DFT results

According to rev-vdW-DF2, NH2NH on Cl/Mo(321) at an Cl precoverage of 7.2 atoms/nm² (in-plane cell area 1.11 nm²) has a smallest bond length between N of the adsorbate and Mo of the surface of 2.14 Å, an adsorbate N–H bond length of 1.03 Å and an internal N-N bond length of the adsorbate of 1.45 Å.